| Crystal | Case | Functional | Remark | ΔG_ads (harmonic approximation, 200 °C, 10 Pa) [eV] | ΔG_ads (harmonic approximation, 300 °C, 10 Pa) [eV] | ΔG_ads (harmonic approximation, 400 °C, 10 Pa) [eV] |
|---|---|---|---|---|---|---|
| Al/Ir-terminated IrAl(110) with adsorbed HCHO | - | rev-vdW-DF2 | this method missed its lab check on binding energies | -0.01 | 0.26 | 0.52 |
| Rh(acac)3 adsorbed on Si-terminated MnP-type RhSi(011) (axes b < a < c) | acac: acetylacetonate | optB88-vdW//rev-vdW-DF2 | the same calculation in rev-vdW-DF2 missed its lab check on binding energies | -0.18 | 0.18 | 0.53 |